Simulation summary

Ca4Mg4SeSTe6 (Pm) was studied in DFT (PBEsol), where its electron band mass equals 0.24 m₀. Within DFT (PBEsol), Cu2SnSiO6 (Pmm2, orthorhombic) (remark: not the ground state) is found to have an electron band mass of 0.40 m₀.